Computed values

Calculations on MgSb (space group Pbca, No. 61) with r2SCAN+rVV10 yield an elastic modulus c44 of 9.3 GPa, an elastic modulus c55 of 33.5 GPa and an elastic modulus c66 of 22.8 GPa.
Calculations on Ti5Co6Al (space group Immm) with r2SCAN meta-GGA yield a shortest Ti–Co bond length of 2.54 Å and a shortest Co–Al bond length of 2.59 Å.